Crystal & Space group & Method & ΔHf [eV per atom] \\
\hline
Sr2AuAs & R-3m & r²SCAN & -1.08 \\